DFT results

crystal; space group; case; method; remark; result
NiS; P42/mmc, no. 131; (101) surface, 11.4 Å thick film; DFT-LDA; -; work function 5.31 eV
PtHgIn; P3m1; Ge substituting for In (site 3 of 3), 1 in 12; DFT (PBEsol); -; "lattice constant a 4.517 Å; lattice constant c 10.88 Å; mean distance from the doped site to its 4 nearest neighbours 2.575 Å; change in volume per atom -0.814 %"
Pt3Pa; P63/mmc, no. 194; (0001) surface, 10.1 Å thick film; r2SCAN+SOC; doubtful: it includes the strain energy of another functional's geometry; surface energy 1.47 J/m²
Sn2CuAu; P3m1, no. 156; -; PBE+D3(BJ); -; density of states within about 0.4 eV of the Fermi level 0.336 states/eV per atom